Calculated properties

[HSE06] CsVN2 [Fd-3m]: theoretical smallest valence-to-conduction band separation at the same k-point = 1.30 eV, theoretical band gap including spin-orbit coupling = 1.28 eV